First-principles data

## Ge2MoN4 (space group P63/mmc)
r²SCAN results
density: 6.14 g/cm³
energy above competing phases: 10 meV/atom
cohesive energy: 4.99 eV/atom

## ordered Cs₀.₅Na₀.₅HfTa₁₆Bi₂ (space group P4mm)
r²SCAN+rVV10 results
density: 14.62 g/cm³
energy above competing phases: 59 meV/atom
cohesive energy: 7.33 eV/atom
states at Fermi level: 1.07 per eV per atom

## NdMg2Ni (space group Cmcm)
r²SCAN results
shear modulus: 27 GPa
Young's modulus: 69 GPa

## pyrite-type rhodium diselenide
r²SCAN results
shear modulus: 56 GPa
Young's modulus: 146 GPa